{"compound": "O₆SnSr₂Ta", "space_group": "No. 123", "method": "MACE-MPA-0 (machine-learned potential)", "elastic stiffness constant C44 [GPa]": 55.36, "highest zone-center phonon frequency of the computed cell [cm^-1]": 580.4, "Poisson's ratio (Hill)": 0.202, "longitudinal sound velocity vl (polycrystalline) [km/s]": 5.202, "polycrystalline transverse sound velocity [km/s]": 3.178, "θD^el [K]": 434.7}
{"compound": "Pb4GeCSn2", "space_group": "P3m1", "system": "1 + 1 superlattice", "method": "PET-OMAD-S (machine-learned potential)", "elastic stiffness constant C44 [GPa]": 9.21, "Poisson's ratio (Hill)": 0.404, "longitudinal sound velocity vl (polycrystalline) [km/s]": 2.535, "polycrystalline transverse sound velocity [km/s]": 1.020, "θD^el [K]": 109.0}